Calculated properties

1. CuNbO3 in C2/m, (100) surface, 5.1 Å film: AM05 electron affinity 4.27 eV
2. AlAsGa₃P₃(112̄0) in R3m, film thickness 5.8 Å: DFT (PBE) electron affinity 4.93 eV
3. GeSb₂Se₄ in R3m, nanosheet, number of layers: 1: rev-vdW-DF2 (remark: doubtful) electron affinity 4.97 eV
4. Bi2Sb2SeTe5, sheet: revPBE+D3(BJ) (remark: doubtful) electron affinity 4.40 eV
5. rock-salt SrS in Fm-3m, (001) surface, 17.9 Å film: PW91 electron affinity 2.17 eV
6. guanajuatite (bismuth selenide), (001) face, film thickness 22.9 Å: DFT (PBE) electron affinity 4.39 eV
7. MgZnO₂ (magnesium zinc oxide) in Pmn2₁, (100) face, film thickness 5.0 Å: PBE+D3(BJ) electron affinity 3.18 eV
8. GeN₂OSi(100) in P2₁, film thickness 19.2 Å: DFT-LDA electron affinity 4.01 eV
9. AlBiInSb(112̄0) in R3m, film thickness 6.9 Å: HSE06 hybrid DFT electron affinity 4.34 eV
10. Sr2NF in R-3m, (11-20) surface, 7.6 Å film: AM05 (remark: doubtful: the pseudopotential, basis or grid may have caused an error) electron affinity 0.41 eV
11. GeS₄Sn in P2/m, nanosheet, 2-layer-thick film: HSE06@PBE electron affinity 5.41 eV
12. K2NiAs2 in Cmcm, (100) surface, 6.4 Å film: DFT (PBE) electron affinity 0.73 eV
13. Si3N4, (0001) film, about 7 Å thick, with As for the outermost N: HSE06@PBE electron affinity 3.96 eV
14. 3R-MoSSe, nanosheet, 4-layer-thick film: PBE+D3(BJ) (remark: doubtful) electron affinity 5.69 eV
15. I₅La₃Si(010) in P1̄, film thickness 8.7 Å: HSE06 hybrid DFT electron affinity 3.22 eV
16. wurtzite ZnS in P63mc, (11-20) surface, 3.8 Å film: PW91+U electron affinity 3.27 eV [observed: ZnS (phase not stated): electron affinity = 3.9 eV (300 K)]